DFT results

We ran PBEsol on HSE06 geometries on interstitial O (charge -2; 0.8 Å into the amorphous In3GaZn2O8 from the interface; nearest its centre are O at 0.0 Å, Zn at 2.0 Å and Zn at 2.0 Å) in a stack of amorphous HfO2 on amorphous In3GaZn2O8 (remark: atoms' shifts narrowly missed their lab check; one small model of the interface; includes a wider rearrangement of the stack) and found that its initial-state Zn 2p core-level shift (CLS) in binding energy due to the defect for a single atom at 2.0 Å from its centre (lower in value of 2 inequivalent sites there) is -0.69 eV, its defect-induced Zn 2p XPS binding energy shift in the initial-state approximation for the one atom of the higher-valued of 2 types located 2.0 Å from the center of the defect is -0.10 eV, its change in initial-state In 3d binding energy caused by the defect at one atom 2.1 Å from its centre is -0.08 eV, its change in initial-state In 3d binding energy caused by the defect at one atom 2.3 Å from its centre is -0.23 eV, its change in initial-state O 1s binding energy caused by the defect at one atom 2.6 Å from its centre is -1.05 eV and its change in initial-state O 1s binding energy caused by the defect at one atom 2.7 Å from its centre is -0.41 eV.